Computed values

A H vacancy defect (Vac_H) in C4H6AgN3 (I-42d, no. 122) (on the 16e position, fractional coordinates 0.06, 0.62, 0.63) was studied in r2SCAN+rVV10 with HSE06 band edges, where its (+1/0) charge transition level above the VBM equals 0.09 eV, its donor ionization energy (+1/0) equals 4.18 eV, its acceptor ionization energy (0/-1) equals 2.75 eV and its (0/-1) charge transition level below the CBM equals 1.53 eV.
Within r2SCAN with HSE06 band edges, Zn on S's site in MgZn4S5 (P3m1) (site 1b at 1/3 2/3 0.82) is found to have a luminescence band width at room temperature for capture of an electron by the defect with charge +2 of 0.49 eV.
Within r2SCAN+rVV10, the (1-11) BiAuCl6 surface (P-1, no. 2) (terminated by Cl over half a plane of Au and 3 Cl) is found to have a position of filled surface states above the valence band edge of 1.26 eV and a direction-averaged surface stress (tensile positive) of 0.0 N/m.
the (001) Ba2MnPd3Sb4 surface (P-4m2, no. 115) (terminated by Ba over Sb) was studied in r2SCAN+rVV10, where its workfunction equals 2.07 eV.
Within r2SCAN with HSE06 band edges, a S substitutional on Cl (S_Cl) in KZn2(BO3)Cl2 (R32, no. 155) (remark: further charges may be stable) is found to have an acceptor ionization energy (0/-1) of 2.94 eV and a (0/-1) charge transition level below the CBM of 2.65 eV.
Within HSE06, the (100) In2GeSe4 surface (C2/m, no. 12) (terminated by half a plane of Ge over Se, from the bulk band edges) is found to have a conduction band minimum below the vacuum level of 4.43 eV.
A Si vacancy defect (Vac_Si) in 2H-silicon carbide was studied in HSE06, where its ZPL (e⁻ capture at q = +2) equals 1.88 eV, its Franck–Condon relaxation energy on electron trapping by the +2 charge state equals 0.30 eV, its mean phonon energy E_ph for capture of an electron by the +2 charge state equals 93 meV, its S (Huang–Rhys, lower bound) for e⁻ capture at q = +2 equals 3.2, its classical ΔE_b for nonradiative electron capture at charge +2 equals 2.10 eV and its emission maximum assuming radiative electron capture by a center of charge +2 equals 1.58 eV.
The (120) surface of KLi3PbO4 (P-1) (ending in Li over Li, Li and 3 O, from the bulk band edges) was studied in HSE06, where its conduction band minimum below the vacuum level equals 2.88 eV.
the (101) Ba3Lu2O7 surface (I4/mmm, no. 139) (terminated by Ba over O) was studied in r2SCAN, where its workfunction equals 3.41 eV.
ThAgIn (P6_3/mmc, no. 194) was studied in r2SCAN, where its distance between the nearest silver and indium atoms equals 2.88 Å and its distance between the nearest thorium and silver atoms equals 3.35 Å.
An Al-on-Cu antisite (Al_Cu) in ordered CuAlSe1.5S0.5 (C2, no. 5) was studied in r2SCAN with HSE06 band edges, where its (+2/0) charge transition level above the VBM equals 1.65 eV and its (+2/0) charge transition level below the CBM equals 0.81 eV.
A F substitutional on S (F_S) in rock salt calcium sulphide was studied in r2SCAN with HSE06 band edges, where its (+1/0) charge transition level above the VBM equals 3.37 eV and its donor ionization energy (+1/0) equals 0.05 eV.
A Mg substitutional on Cu (Mg_Cu) in Ca3Cu2Zn2As4 (P-3m1, no. 164) was studied in HSE06, where its (+1/0) charge transition level above the VBM equals 0.67 eV and its donor ionization energy (+1/0) equals 0.00 eV.
Within DD-RSH-CAM, a P-on-Ga antisite (P_Ga) in zinc blende gallium(III) phosphide (F-43m, no. 216) is found to have a ZPL (e⁻ capture at q = +2) of 1.22 eV, a Franck–Condon relaxation energy on electron trapping by the +2 charge state of 0.30 eV, a mean phonon energy E_ph for capture of an electron by the +2 charge state of 34 meV, a S (Huang–Rhys, lower bound) for e⁻ capture at q = +2 of 8.9, a classical ΔE_b for nonradiative electron capture at charge +2 of 0.72 eV and an emission maximum assuming radiative electron capture by a center of charge +2 of 0.92 eV.
An As substitutional on S (As_S) in boron thiophosphate (BPS4) (I222, no. 23) (growth conditions most conducive to defect formation) was studied in r2SCAN+rVV10 with HSE06 band edges, where its formation energy in the +1 charge state with the Fermi level at the valence band maximum equals 1.36 eV, its formation energy in the 0 charge state with the Fermi level at the valence band maximum equals 2.14 eV and its formation energy in the -1 charge state with the Fermi level at the valence band maximum equals 4.28 eV.
A dilute Sr impurity in Td-tantalum iridium telluride was studied in r2SCAN+rVV10 (remark: it replaces Te; with a chemical potential of -0.25 eV for the replaced atom), where its enthalpy of solution from the pure element equals -1.69 eV.
Within r2SCAN, a randomly substituted solid solution of Cu2Cd0.083Mg0.917SiSe4 (Pmn2_1, no. 31) is found to have a mean nearest-neighbour Cd–Se distance of 2.65 Å and a mean nearest-neighbour Mg–Se distance of 2.59 Å.
the (110) AgCuIn2Se4 surface (I-4, no. 82) (terminated by CuInSe2 over Se, from the bulk band edges) was studied in HSE06, where its valence band maximum below the vacuum level equals 5.77 eV.
the (001) SrCaSn(PO4)2 surface (P2_1/m, no. 11) (terminated by Sn over O) was studied in r2SCAN, where its cleavage energy equals 10.1 meV Å⁻², its position of filled surface states above the valence band edge equals 0.11 eV and its direction-averaged surface stress (tensile positive) equals -0.1 N/m.
Within DD-RSH-CAM, a H interstitial (H_i) in PtGeSe (Pca2_1, no. 29) is found to have a (+1/0) charge transition level above the VBM of 0.65 eV and a donor ionization energy (+1/0) of 0.00 eV.
Cl on O's site in xenotime YPO4 (I41/amd) was studied in HSE06, where its (+1/-1) charge transition level above the VBM equals 4.53 eV and its (+1/-1) charge transition level below the CBM equals 3.30 eV.
Within r2SCAN, the (10-12) surface of BaCaCr2O8 (P-3m1) (ending in O over CrO3) is found to have a surface energy σ of 0.41 J m-2.
Within r2SCAN with HSE06 band edges, a Fe substitutional on Sn (Fe_Sn) in In2SnO5 (Cmcm, no. 63) (growth conditions most conducive to defect formation) (remark: further charges may be stable) is found to have a midgap formation energy of 1.06 eV.
Within r2SCAN, the (01-12) Hf2PtAl3 surface (R-3m, no. 166) (terminated by Hf over PtAl) is found to have a workfunction of 3.53 eV.
Within r2SCAN, the (0001) PdAuIn2 surface (P-3m1, no. 164) (terminated by In over Pd) is found to have a workfunction of 3.69 eV.
The (010) surface of AlVO4 (P-1) (ending in O over AlO (out of Al2VO2), V, O, O and O, from the bulk band edges) was studied in r2SCAN, where its valence band maximum below the vacuum level equals 8.32 eV.
Within r2SCAN, the (103) surface of ScGa2 (Imma) (ending in Sc over 2 Ga) is found to have an outward displacement of the outermost Sc atoms relative to the slab centre of -0.38 Å.
Within HSE06, the (010) surface plane of magnesium tin nitride (MgSnN2) (Pna2_1, no. 33) (terminated by MgSnN2 over MgSnN2, pattern: 2 of 2 that end so, from the bulk band edges) is found to have a conduction band minimum below the vacuum level of 3.73 eV.
Within HSE06, a Ti vacancy defect (Vac_Ti) in Ba4TiSb4 (P4_2/nmc, no. 137) is found to have a (+2/0) charge transition level above the VBM of 0.32 eV, a (+2/0) charge transition level below the CBM of 0.76 eV, a (0/-2) charge transition level above the VBM of 0.77 eV, a (0/-2) charge transition level below the CBM of 0.32 eV, a (-2/-4) charge transition level above the VBM of 0.92 eV and a (-2/-4) charge transition level below the CBM of 0.17 eV.
Within r2SCAN, the (21-30) 2H-zinc(II) sulfide surface (terminated by ZnS over ZnS) is found to have an outward displacement of the outermost Zn atoms relative to the slab centre of -0.50 Å and an outward displacement of the outermost S atoms relative to the slab centre of 0.11 Å.
Within r2SCAN, the (100) AgHg2BS4 surface (Pmn2_1, no. 31) (terminated by S over Hg, from the bulk band edges) is found to have a valence band maximum below the vacuum level of 5.92 eV.
A Hf substitutional on In next to a Ti substitutional on In (Hf_In–Ti_In) in cubic indium sesquioxide was studied in HSE06, where its total spin moment for q = +2 equals 0 μ_B.